Computed values

At the HSE06 on r2SCAN geometries level, an O atom (bonded to 3 In and 1 Zn; 3.93 Å from the defect) at interstitial H (charge -1; as H on metal; nearest metals In at 1.8 Å, In at 2.1 Å, In at 2.4 Å, Zn at 3.0 Å and Zn at 3.1 Å) in amorphous In-Zn-O with In:Zn = 2:1 (remark: such values missed their lab check; a learned potential made the glass; usually not the lowest form at this charge) shows a C_Q (e²qQ/h) of ¹⁷O of -2.76 MHz.